Simulation summary

According to DFT (LDA), the (110) surface of BaNb2O6 (space group C2/m) (10.8 Å film) has a VBM depth below vacuum of 6.83 eV. According to DFT-HSE06, the (101) surface of LaTaO4 (space group I41/a) (9.7 Å film) has a mean nearest-neighbour distance of 1.948 Å, a z_max − z_min of the slab's atomic positions of 8.767 Å and a minimum interatomic distance of 1.834 Å. At the DFT-r2SCAN level, Ta2NbCN2(11-20) (space group P3m1, No. 156) (7.4 Å thick layer) shows an E_vac − EF of 4.44 eV. At the SG4 level, a Se atom occupying a P lattice site (Se_P) in PdWP2 (space group P6_3/mmc, No. 194) (1-in-16 replacement) shows a DOS within ~0.4 eV of EF of 0.290 states/eV per atom.